Simulation summary

At the MACE-MPA-0 (machine-learned potential) level, Zr_{Lu} (site 3 of 4) in rhombohedral Sr3Lu4O9 (No. 146) (site fraction 1/8) shows a ΔE_sub of 0.2 eV.

At the TASK level, Ta_{Sr} in monoclinic strontium tungstate (No. 15) (site fraction 1/4) shows a total magnetization of the cell of 0.999 μB and a maximum local spin moment of 0.291 μB.

According to PBEsol, the rhombohedral Nb2V3Mo2 (10-11) surface (No. 166) (thickness t = 3.7 Å) has an electronic density of states near the Fermi level (within about 0.2 eV) of 1.337 states/eV per atom.

At the PBEsol level, monoclinic Sn4PbGe3Se2Te6 (No. 6) shows a Ge–neighbour distance averaged over the 6 closest atoms of 2.991 Å and a Pb–neighbour distance averaged over the 6 closest atoms of 3.103 Å.

According to LDA, Pb_{Sb} in tetragonal Ti2Ni9Sb (No. 123) (site fraction 1/4) has an electronic density of states near the Fermi level (within about 0.4 eV) of 0.472 states/eV per atom.

According to LDA+SOC, tetragonal Fe3Al4 (No. 139) has an electronic density of states near the Fermi level (within about 0.2 eV) of 0.436 states/eV per atom, a maximum local spin moment of 1.617 μB and a largest absolute orbital contribution to an atom's magnetic moment of 0.036 μB.

At the N12 level, rhombohedral Hg3Zn2Te5 (No. 160) shows a calculated Eg of 0.0 eV.

According to r2SCAN+rVV10, neutral V_{Pb} (site 1 of 2) in monoclinic SrPb2Ti3O9 (No. 6) (periodic cell with 30 atoms) has a calculated largest spacing between adjacent energy levels near the Fermi level of 1.058 eV and a calculated highest occupied to lowest unoccupied eigenvalue gap of 1.058 eV.

According to r2SCAN+SOC, a neutral Re vacancy (6-fold site) in Re3P4 (P-1) (35-atom cell, Re-rich) (remark: doubtful: it includes the strain energy of another functional's geometry) has a defect formation enthalpy ΔHf of 1.8 eV.

According to PBEsol, Tl4CdHgSi2Te8 (P-42m) has a volume of 30 Å³/atom.

At the PBEsol level, Mn_{Ni} (site 2 of 3) in tetragonal Hf2PdNi3Al2 (No. 115) (site fraction 1/12) shows a ΔE_sub of 0.7 eV.

According to PET-MAD-S 1.6 (machine-learned potential), Pd4SnPb (Pmn21) has a Voigt–Reuss–Hill shear modulus of 21.93 GPa, a VRH-averaged elastic modulus E of 61.67 GPa, a maximum zone-centre phonon frequency ω_max of the modelled cell of 177.7 cm⁻¹, an energy relative to the composition-weighted average of Pd2Sn and Pd2Pb in their Pnma forms of 8.059 meV atom⁻¹, a ν_VRH of 0.406 and a longitudinal wave speed cL in a polycrystal of 3.413 km s⁻¹.

At the PET-OMat-S (machine-learned potential) level, neutral V_{Zn} (next to 4 Ag, 2 La and 6 Zn) in monoclinic LaAg5Zn7 (No. 5) (vs. pure elements, 26 atoms/cell) shows a defect formation enthalpy ΔHf of 0.5 eV.

According to r²SCAN, neutral V_{S} (site 2 of 2) in tetragonal BaSrCu2S2F2 (No. 99) (vs. pure elements, 32 atoms/cell) has a defect formation enthalpy ΔHf of 3.4 eV.

At the r²SCAN level, the monoclinic LaAgCu (110) surface (No. 12) (thickness t = 7.7 Å) shows a mean NN distance of 2.684 Å, a film thickness (nucleus to nucleus) of 6.692 Å and a minimum atomic pair distance r_min of 2.469 Å.

At the r²SCAN level, Re_{Mn} in cubic Sc2Mn2O7 (No. 227) (site fraction 1/8) (remark: doubtful) shows a calculated largest spacing between adjacent energy levels near the Fermi level of 0.723 eV.

According to HSE06, the monoclinic lithium metaplumbate (010) surface (No. 15) (thickness t = 9.3 Å) has a calculated Eg of 2.9 eV.

At the r2SCAN+SOC level, Pb_{Ag} in tetragonal SrAu2Ag2 (No. 139) (site fraction 1/10) (remark: doubtful: it includes the strain energy of another functional's geometry) shows a ΔE_sub of 0.1 eV.

At the LDA level, the orthorhombic Ta2Al3 (100) surface (No. 43) (thickness t = 4.6 Å) shows an electronic density of states near the Fermi level (within about 0.2 eV) of 0.694 states/eV per atom.

At the rVV10 level, neutral V_{Tc} in orthorhombic technetium tribromide (No. 59) (32-atom supercell, Br-rich conditions) shows a defect formation enthalpy ΔHf of -1.9 eV.

At the PBEsol+SOC level, orthorhombic CsRbNiCl5 (No. 44) (remark: doubtful: it includes the strain energy of another functional's geometry) shows an energy relative to the composition-weighted average of Cs2NiCl5 and Rb2NiCl5 in their I4mm forms of 3.261 meV atom⁻¹.

At the TM level, tetragonal CaNiCN (No. 129) (remark: doubtful: it includes the strain energy of another functional's geometry) shows a formation enthalpy of -0.5 eV atom⁻¹.

At the r²SCAN level, orthorhombic ZrMoN2 (No. 62) shows an electronic density of states near the Fermi level (within about 0.4 eV) of 0.291 states/eV per atom.

At the r2SCAN+D3(BJ) level, a nanosheet of rhombohedral zirconium diselenide (No. 166) (2 ML) shows a reciprocal of the direction-averaged inverse hole effective mass of 0.203 mₑ.

At the HSE06 level, Bi_{Ge} (site 1 of 3) in tetragonal ZrTiNi2Ge4 (No. 99) (site fraction 1/16) shows a ΔE_sub of 1.5 eV.

At the r2SCAN+D3(BJ)-ATM level, a nanosheet of orthorhombic NaH3O2 (No. 61) (layer number N = 1) shows an ionization energy of 6.0 eV.

At the MACE-MPA-0 (machine-learned potential) level, HfZr2TiN4 (P-6m2) shows a bulk modulus B0 of 245 GPa.

According to PBEsol, the tetragonal Ti2Fe (101) surface (No. 139) (thickness t = 8.4 Å) has a γ_surf of 2.5 J m-2.

At the HSE06 level, Al substituting for Ga in Au2Ga2Sn (P63/mmc) (1 in 12) shows an electronic density of states near the Fermi level (within about 0.4 eV) of 0.252 states/eV per atom.

At the PBEsol level, trigonal Rb6TeSe5 (No. 157) (remark: doubtful) shows a reciprocal of the direction-averaged inverse hole effective mass of 1.473 mₑ.

According to rVV10, a sheet of ScOBr (Pmmn) (2 layers) has a reciprocal of the direction-averaged inverse hole effective mass of 1.129 mₑ.

At the PBEsol level, neutral V_{Ga} in rhombohedral Hf2GaC (No. 166) (vs. pure elements, 28 atoms/cell) shows a defect formation enthalpy ΔHf of 2.4 eV.